Simulation summary

compound & case & theory & remark & result \\
\hline
α-aluminum(III) oxide & Ge–Ga defect pair (GeAl–GaAl), defect charge 0, electron spin 1/2, point symmetry ~C3 & PBEsol on HSE06 geometries & this charge is never the stable one & net spin on all the Al atoms 0.03 electrons; net spin on all the Ga atoms 0.00 electrons; net spin on all the Ge atoms 0.36 electrons; net spin on all the O atoms 0.61 electrons \\
2H-aluminium nitride & Zr–Hf defect pair (ZrAl–HfAl), defect charge +1, electron spin 1/2, point symmetry ~C1 & DD-PBE0 on HSE06 geometries & - & net spin on all the Al atoms 0.14 electrons; net spin on all the Hf atoms 0.26 electrons; net spin on all the N atoms 0.29 electrons; net spin on all the Zr atoms 0.32 electrons \\